DFT results

La₃YO₆ (No. 6) was studied in SevenNet-l3i5 (machine-learned potential), where its volume equals 16.0 A^3/atom.

Within DFT-PBE, ordered PtGe₀.₅Si₀.₅ (No. 26) (+1.5% (001) biaxial strain) is found to have a N(E) within ~0.2 eV of EF of 0.265 states/eV per atom, an elastic strain energy of 4.598 meV/atom and an average in-plane stress (tensile positive) of 2.929 GPa.

Within DFT-PBEsol, TaWTi₆C₈ (No. 10) (ε_[010] = -0.75%, uniaxial) is found to have a unit cell dimension a of 5.301 angstrom, a unit cell dimension b of 3.031 angstrom, a c of 10.15 angstrom, a density ρ of 7.734 g/cm3, a mean nearest-neighbor separation of 2.148 angstrom and a minimum first-shell distance around C of 2.136 angstrom.

Sr₂CrGaO₅ (No. 46) was studied in PBE+U, where its volume equals 13.8 A^3/atom.

ScInSiS (No. 156) was studied in PBE+D3(BJ), where its density ρ equals 3.816 g/cm3, its mean nearest-neighbor separation equals 2.560 angstrom, its unit cell dimension a equals 4.367 angstrom, its c equals 5.794 angstrom and its mean Si-site bond distance (CN = 4) equals 2.657 angstrom.

ordered Ga₀.₅Al₀.₅Bi (No. 160) was studied in DFT (LDA) (remark: doubtful: it includes the strain energy of another functional's geometry), where its formation energy equals 0.07 eV/atom.

Within DFT-PBEsol, NbSi5C3Ge3 (P3m1) is found to have a N(E) within ~0.4 eV of EF of 0.306 states/eV per atom.

Within DFT-r2SCAN, TiTaC2 (P4/mmm) is found to have a N(E) within ~0.2 eV of EF of 0.281 states/eV per atom, a mean Fermi speed of 7.188 10⁵ m/s, an isotropic shear modulus μ (Hill approximation) of 229.4 GPa, a Young's modulus (Voigt–Reuss–Hill average) of 550.5 GPa, a C11 of 601.6 GPa and a C12 of 189.2 GPa.

ZnSnSe2 (Pm) was studied in HSE06@PBE, where its calculated smallest valence-to-conduction band gap at the same k-point equals 1.571 eV.

Within DFT-r2SCAN, Hf₃CrN₄ (No. 221) is found to have a net magnetic moment μ of 0.42 μB/atom.

Dion–Jacobson layered perovskite CsLaNb₂O₇ (ε_[001] = +2.25%, uniaxial) was studied in MACE-MPA-0 (machine-learned potential), where its elastic strain energy equals 1.625 meV/atom and its uniaxial stress (+ tensile, − compressive) equals 1.337 GPa.

half-Heusler lithium zinc arsenide (No. 216) was studied in DFT-PBEsol (remark: without LO-TO splitting), where its highest-frequency Γ mode without LO–TO splitting equals 330 cm^-1.

LaRh₂Ge₂ (No. 139) (lattice parameters set to LaNi₂Ge₂ values) was studied in DFT-PBEsol, where its N(E) within ~0.2 eV of EF equals 0.646 states/eV per atom.

Within PBE+U, Sr₂Sc₂FeO₆ (No. 1) is found to have a unit cell dimension a of 5.566 angstrom, a unit cell dimension b of 5.581 angstrom and a c of 10.54 angstrom.

Within PET-MAD-S 1.6 (machine-learned potential), ordered In₀.₇₅Ga₀.₂₅P₀.₇₅Sb₀.₂₅ (No. 6) is found to have a volume of 26.4 A^3/atom.

Within DFT-PBEsol, Sc₂V₂CoCu (No. 123) is found to have a volume of 14.9 A^3/atom.

Al4PSbAs2 (I-4) (+1.6% biaxial strain in the (001) plane) was studied in GFN1-xTB (tight binding), where its elastic strain energy equals 2.658 meV/atom and its average in-plane stress (tensile positive) equals 1.161 GPa.

Within DFT-r2SCAN, NbCoAl (No. 38) (ε_[010] = +1%, uniaxial) is found to have a N(E) within ~0.4 eV of EF of 0.865 states/eV per atom.

Within PBEsol+D3, Ga₈N₅P₃ (No. 156) is found to have a calculated band-gap energy of 0.00 eV.

Zn₆SSe₅ (No. 8) was studied in PET-OMAD-S (machine-learned potential), where its isotropic shear modulus μ (Hill approximation) equals 28.85 GPa, its Young's modulus (Voigt–Reuss–Hill average) equals 75.35 GPa, its Poisson's ratio (Voigt–Reuss–Hill average) equals 0.306, its longitudinal wave speed cL in a polycrystal equals 4.456 km/s, its isotropic aggregate VS equals 2.357 km/s and its elastic-constant Debye temperature TD equals 280.7 K.

Ru (Fm-3m) was studied in MACE-MPA-0 (machine-learned potential), where its maximum zone-centre phonon frequency ω_max of the modelled cell equals 146.3 cm^-1.

Within GW (G0W0 from PBE), gallium phosphide (+2% strain along [110], no Poisson relaxation) is found to have a calculated smallest valence-to-conduction band gap at the same k-point of 2.496 eV. Experimentally, unstrained GaP (F-43m) has a smallest direct gap of 2.9 eV.

Within DFT-PBE, SnZnSeTe (No. 156) is found to have an electron band mass of 0.33 mₑ.

GeSSe (No. 156) (-2.4% (0001) biaxial strain) was studied in PBE+D3, where its lowest ω_opt(Γ) (< 0 if imaginary) equals 101.5 cm^-1.